DFT results

Rh3Ni3Ru2Al8 [P4/mmm], +1% biaxial strain in (001), no Poisson relaxation by r2SCAN+SOC => density of states within about 0.4 eV of the Fermi level 0.337 states/eV per atom, energy relative to the unstrained cell 3.653 meV/atom, mean in-plane stress, positive in tension 4.385 GPa